Relaxed structures from a DFT study of H2 adsorbed on Ir(111) precovered with 1.2 (Cp) per nm²

They can include metastable forms and reference structures, such as a clean host or a free molecule. Learned potentials proposed many of the starting structures, and made any amorphous part.

A slab (C10H10Ir150), relaxed in rev-vdW-DF2 with the first 100 atoms held:
170
Lattice="13.643 0 0 -6.8215 11.8152 0 0 0 27.5" pbc="T T F"
Ir 1.364 0.788 6
Ir 4.093 0.788 6
Ir 6.821 0.788 6
Ir 9.55 0.788 6
Ir 12.279 0.788 6
Ir 0 3.151 6
Ir 2.729 3.151 6
Ir 5.457 3.151 6
Ir 8.186 3.151 6
Ir 10.914 3.151 6
Ir -1.364 5.514 6
Ir 1.364 5.514 6
Ir 4.093 5.514 6
Ir 6.822 5.514 6
Ir 9.55 5.514 6
Ir -2.729 7.877 6
Ir 0 7.877 6
Ir 2.729 7.877 6
Ir 5.457 7.877 6
Ir 8.186 7.877 6
Ir -4.093 10.24 6
Ir -1.364 10.24 6
Ir 1.364 10.24 6
Ir 4.093 10.24 6
Ir 6.822 10.24 6
Ir 0 0 8.228
Ir 2.729 0 8.228
Ir 5.457 0 8.228
Ir 8.186 0 8.228
Ir 10.914 0 8.228
Ir -1.364 2.363 8.228
Ir 1.364 2.363 8.228
Ir 4.093 2.363 8.228
Ir 6.822 2.363 8.228
Ir 9.55 2.363 8.228
Ir -2.729 4.726 8.228
Ir 0 4.726 8.228
Ir 2.729 4.726 8.228
Ir 5.457 4.726 8.228
Ir 8.186 4.726 8.228
Ir -4.093 7.089 8.228
Ir -1.364 7.089 8.228
Ir 1.364 7.089 8.228
Ir 4.093 7.089 8.228
Ir 6.821 7.089 8.228
Ir -5.457 9.452 8.228
Ir -2.729 9.452 8.228
Ir 0 9.452 8.228
Ir 2.729 9.452 8.228
Ir 5.457 9.452 8.228
Ir 0 1.575 10.456
Ir 2.729 1.575 10.456
Ir 5.457 1.575 10.456
Ir 8.186 1.575 10.456
Ir 10.914 1.575 10.456
Ir -1.364 3.938 10.456
Ir 1.364 3.938 10.456
Ir 4.093 3.938 10.456
Ir 6.822 3.938 10.456
Ir 9.55 3.938 10.456
Ir -2.729 6.301 10.456
Ir 0 6.301 10.456
Ir 2.729 6.301 10.456
Ir 5.457 6.301 10.456
Ir 8.186 6.301 10.456
Ir -4.093 8.665 10.456
Ir -1.364 8.665 10.456
Ir 1.364 8.665 10.456
Ir 4.093 8.665 10.456
Ir 6.821 8.665 10.456
Ir -5.457 11.027 10.456
Ir -2.729 11.027 10.456
Ir 0 11.027 10.456
Ir 2.729 11.027 10.456
Ir 5.457 11.027 10.456
Ir 1.364 0.788 12.684
Ir 4.093 0.788 12.684
Ir 6.821 0.788 12.684
Ir 9.55 0.788 12.684
Ir 12.279 0.788 12.684
Ir 0 3.151 12.684
Ir 2.729 3.151 12.684
Ir 5.457 3.151 12.684
Ir 8.186 3.151 12.684
Ir 10.914 3.151 12.684
Ir -1.364 5.514 12.684
Ir 1.364 5.514 12.684
Ir 4.093 5.514 12.684
Ir 6.822 5.514 12.684
Ir 9.55 5.514 12.684
Ir -2.729 7.877 12.684
Ir 0 7.877 12.684
Ir 2.729 7.877 12.684
Ir 5.457 7.877 12.684
Ir 8.186 7.877 12.684
Ir -4.093 10.24 12.684
Ir -1.364 10.24 12.684
Ir 1.364 10.24 12.684
Ir 4.093 10.24 12.684
Ir 6.822 10.24 12.684
Ir 2.734 0.013 14.911
Ir 5.457 0.022 14.908
Ir 8.184 0.001 14.891
Ir -1.36 2.362 14.895
Ir 1.382 2.351 14.922
Ir 4.095 2.361 14.92
Ir 6.806 2.357 14.921
Ir 9.547 2.365 14.897
Ir 0.008 4.722 14.898
Ir 2.744 4.717 14.907
Ir 5.459 4.725 14.927
Ir 8.183 4.743 14.92
Ir 10.912 4.727 14.891
Ir -1.365 7.087 14.892
Ir 1.373 7.084 14.897
Ir 4.108 7.08 14.907
Ir 6.825 7.088 14.92
Ir 9.531 7.079 14.908
Ir 2.736 9.447 14.898
Ir 5.477 9.443 14.922
Ir 8.177 9.441 14.911
Ir -2.735 9.456 14.906
Ir 0.001 9.454 14.892
Ir -6.812 11.809 14.89
Ir 4.096 11.812 14.895
Ir -0.023 1.569 17.078
Ir 8.211 1.558 17.076
Ir 10.915 1.575 17.088
Ir -1.365 3.939 17.079
Ir 6.864 3.914 17.051
Ir 9.578 3.925 17.076
Ir 1.331 3.961 17.059
Ir 4.079 3.955 17.148
Ir -2.701 6.291 17.071
Ir -0.003 6.304 17.083
Ir 2.713 6.311 17.076
Ir 5.436 6.305 17.148
Ir -4.054 8.678 17.054
Ir -1.356 8.659 17.076
Ir 1.36 8.666 17.083
Ir 4.056 8.682 17.059
Ir -5.479 11.04 17.072
Ir -2.721 10.987 17.053
Ir 0.023 11.009 17.071
Ir 2.727 11.028 17.079
Ir 5.451 11.051 17.078
Ir 2.693 1.568 17.269
Ir 5.488 1.562 17.274
Ir 8.213 6.281 17.274
Ir 6.81 8.699 17.269
C 4.087 3.365 19.197
C 5.952 6.592 19.197
C 3.343 1.089 19.316
C 4.832 1.087 19.314
C 2.902 2.456 19.277
C 5.273 2.455 19.277
C 7.333 6.021 19.277
C 8.297 7.088 19.314
C 6.145 8.073 19.277
C 7.549 8.376 19.315
H 1.946 2.796 19.677
H 6.228 2.785 19.689
H 7.525 5.03 19.689
H 5.371 8.73 19.676
H 2.771 0.271 19.753
H 5.405 0.269 19.753
H 4.078 4.25 19.845
H 5.181 6.157 19.845
H 9.291 7.002 19.753
H 7.97 9.281 19.753
